La1 Mg2 N2 (space group P3̄m1, No. 164) by r²SCAN => absorption cross section per particle volume (C_abs/V) for a small sphere immersed in water, 400 to 700 nm 13 μm²/μm³, absorption cross section per particle volume (C_abs/V) for a small sphere immersed in water, 700 to 1350 nm 21 μm²/μm³
Ag3 Cl6 I2 Ir1 (space group C2/m, No. 12) by r²SCAN+rVV10 => absorption cross section per particle volume (C_abs/V) for a small sphere immersed in water, 400 to 700 nm 8.6 μm²/μm³, absorption cross section per particle volume (C_abs/V) for a small sphere immersed in water, 700 to 1350 nm 13 μm²/μm³
1T-RhTe2 (space group P-3m1) by r²SCAN+rVV10 => absorption cross section per particle volume (C_abs/V) for a small sphere immersed in water, 400 to 700 nm 15 μm²/μm³, absorption cross section per particle volume (C_abs/V) for a small sphere immersed in water, 700 to 1350 nm 6.3 μm²/μm³
Ba1 Se3 Zr1 (space group C222₁, No. 20) by r²SCAN+rVV10 => absorption cross section per particle volume (C_abs/V) for a small sphere immersed in water, 400 to 700 nm 8.6 μm²/μm³, absorption cross section per particle volume (C_abs/V) for a small sphere immersed in water, 700 to 1350 nm 4.2 μm²/μm³
LaPd6Sn4 (space group P-6m2) by r²SCAN => absorption cross section per particle volume (C_abs/V) for a small sphere immersed in water, 400 to 700 nm 20 μm²/μm³, absorption cross section per particle volume (C_abs/V) for a small sphere immersed in water, 700 to 1350 nm 6.5 μm²/μm³
SrTi2Pt2 (space group I4/mmm) by r²SCAN => absorption cross section per particle volume (C_abs/V) for a small sphere immersed in water, 400 to 700 nm 20 μm²/μm³, absorption cross section per particle volume (C_abs/V) for a small sphere immersed in water, 700 to 1350 nm 7.6 μm²/μm³
Al2 Hf1 Ni1 (space group Cmcm, No. 63) by r²SCAN => absorption cross section per particle volume (C_abs/V) for a small sphere immersed in water, 400 to 700 nm 14 μm²/μm³, absorption cross section per particle volume (C_abs/V) for a small sphere immersed in water, 700 to 1350 nm 4.2 μm²/μm³
Br3 La3 Ru1 (space group I4₁32, No. 214) by r²SCAN+rVV10 => absorption cross section per particle volume (C_abs/V) for a small sphere immersed in water, 400 to 700 nm 13 μm²/μm³, absorption cross section per particle volume (C_abs/V) for a small sphere immersed in water, 700 to 1350 nm 5.6 μm²/μm³
Ga1 P2 S3 Y6 (space group C2/m, No. 12) by r²SCAN => absorption cross section per particle volume (C_abs/V) for a small sphere immersed in water, 400 to 700 nm 19 μm²/μm³, absorption cross section per particle volume (C_abs/V) for a small sphere immersed in water, 700 to 1350 nm 12 μm²/μm³
ordered Ti₃In₀.₅Al₀.₅ (space group P6̄m2, No. 187) by r²SCAN => absorption cross section per particle volume (C_abs/V) for a small sphere immersed in water, 400 to 700 nm 14 μm²/μm³, absorption cross section per particle volume (C_abs/V) for a small sphere immersed in water, 700 to 1350 nm 5.3 μm²/μm³
As2 Bi2 In1 Pd7 (space group C2/m, No. 12) by r²SCAN => absorption cross section per particle volume (C_abs/V) for a small sphere immersed in water, 400 to 700 nm 16 μm²/μm³, absorption cross section per particle volume (C_abs/V) for a small sphere immersed in water, 700 to 1350 nm 3.2 μm²/μm³
VPd5P (space group P4/mmm) by r²SCAN => absorption cross section per particle volume (C_abs/V) for a small sphere immersed in water, 400 to 700 nm 12 μm²/μm³, absorption cross section per particle volume (C_abs/V) for a small sphere immersed in water, 700 to 1350 nm 3.5 μm²/μm³
ordered MgIn₂.₅Ga₀.₅ (space group Cmcm, No. 63) by r²SCAN => absorption cross section per particle volume (C_abs/V) for a small sphere immersed in water, 400 to 700 nm 4.6 μm²/μm³, absorption cross section per particle volume (C_abs/V) for a small sphere immersed in water, 700 to 1350 nm 1.3 μm²/μm³
V4W3Mo4 (space group I4/mmm) by r²SCAN => absorption cross section per particle volume (C_abs/V) for a small sphere immersed in water, 400 to 700 nm 10 μm²/μm³, absorption cross section per particle volume (C_abs/V) for a small sphere immersed in water, 700 to 1350 nm 3.9 μm²/μm³
L12 TaCo₃ by r²SCAN => absorption cross section per particle volume (C_abs/V) for a small sphere immersed in water, 400 to 700 nm 6.3 μm²/μm³, absorption cross section per particle volume (C_abs/V) for a small sphere immersed in water, 700 to 1350 nm 2.3 μm²/μm³
La4 Sc1 Te5 (space group I4/mmm, No. 139) by r²SCAN+rVV10 => absorption cross section per particle volume (C_abs/V) for a small sphere immersed in water, 400 to 700 nm 16 μm²/μm³, absorption cross section per particle volume (C_abs/V) for a small sphere immersed in water, 700 to 1350 nm 23 μm²/μm³